DFT (r2SCAN) predicts that LuAu₂ in P6/mmm, No. 191 (uniaxial strain ε = +1.2% along [0001]) has a volume of 21 Å³ per atom.